DFT results

[HSE06] CaBe2N2 (I4/mcm): calculated direct gap E_g^dir = 3.79 eV
[HSE06] CsLaO2 (P63/mmc): calculated direct gap E_g^dir = 4.30 eV, theoretical density = 5.99 g/cc, signed distance to the hull of all other phases (positive above) = -55 meV atom⁻¹
[HSE06] Bi2AuGeTe5 (P2/m): calculated direct gap E_g^dir = 0.90 eV
[HSE06] Cu2SiSe3 (Imm2): calculated direct gap E_g^dir = 0.66 eV, theoretical density = 5.16 g/cc, signed distance to the hull of all other phases (positive above) = 13 meV atom⁻¹; vs experiment: Cu2SiSe3 (β, monoclinic, Cc): density = 5.15 g/cm³